Computed values

perovskite calcium tin oxide; r2SCAN, without spin-orbit coupling, over all directions; electron effective mass m*: 0.42 m_0